Simulation summary

SiH3SiH2SiH2 on the CH3O-modified NbSi2(10-12) slab (silicon termination, initial CH3O surface density 7.8 per nm²), supercell area of 1.53 nm² by rev-vdW-DF2 (remark: the surface itself rearranges; the layer rearranges into a higher form than its reference, and a lower one may exist) => nearest-neighbour Si_ads–Nb_surf distance 2.60 Å, minimum Si-Si bond length between adsorbate and surface 2.70 Å, nearest-neighbour H_ads–Si_surf distance 1.80 Å, nearest-neighbour H_ads–Nb_surf distance 1.89 Å, longest silicon-hydrogen bond length in the adsorbate 1.76 Å, largest Si-Si bond length inside the adsorbate 2.39 Å